Computed values

crystal; symmetry; method; remark; bulk modulus [GPa]
Pt2I3Br2Cl; P1; PET-OMat-S+D3(BJ) (machine-learned potential); -; 21
Bi2InSbTe6; Imm2; DFT-PBEsol; -; 49
LiSiGeAs3; Cc; DFT-r2SCAN; -; 53
Pd2ZnSi2; C2/m; DFT-r2SCAN; -; 132
Th3NpO4Se4; I4mm; MACE-MPA-0 (machine-learned potential); -; 114
Ti2MoWGe4Si4; C222; DFT-r2SCAN; -; 155
SnPb7S2Se4Te2; I4/mmm; PET-MAD-S 1.6 (machine-learned potential); -; 45
HgZn4Te5; Imm2; MACE-MPA-0+D3(BJ) (machine-learned potential); -; 50
ScHfCu; P4/nmm; N12; -; 93
FeTi2Si2; P4/mbm; DFT-PBEsol; -; 176
Si2SO3; C2; DFT-r2SCAN; -; 32
Mg6Pt5Ag; P2/m; PET-OMAD-S (machine-learned potential); -; 116
W2RuIr4Cu; P3m1; DFT-PBEsol; -; 322
Ba4CuAgO8; Cmmm; MACE-MPA-0 (machine-learned potential); -; 86
Ni4PdAg3; Fmmm; EAM (force field); -; 133
NaMg2AlSe3S; Cm; DFT-PBEsol; -; 40
Pt2GeSn; Pmmn; DFT-PBEsol; -; 156
CrIr4; I4/m; DFT-PBEsol; -; 368
KZrTe2; R3m; MACE-MPA-0 (machine-learned potential); -; 31
Rb2NaLiTe2; P-4m2; DFT-r2SCAN; -; 18
CaMg5Cu2; Immm; DFT-r2SCAN; -; 44
Ni3Ge2; R-3m; DFT-PBEsol; -; 165
Au6Sn2BiSb3; Amm2; DFT-PBEsol; -; 90
TaAl6; I4/mmm; MACE-MPA-0 (machine-learned potential); -; 105
Te2AsPS; C2/m; rVV10; -; 38
Ti15In6BiAs2; Fmmm; DFT-PBEsol; -; 119
Sr3Au2Al7; R-3m; PET-OMat-S (machine-learned potential); -; 57
Na2TeI6; R-3; rVV10; -; 15
PdPt3Cu2Al2; Fmm2; DFT-PBEsol; -; 210
BiGaO3; R-3; DFT-PBEsol; doubtful: it relaxed to a cell whose proportions differ from the given one's by over 8%; 41
InAl3As2Sb2; Cm; PET-OMat-S (machine-learned potential); -; 52
Al5InAs6; P31m; PET-OMat-S (machine-learned potential); -; 65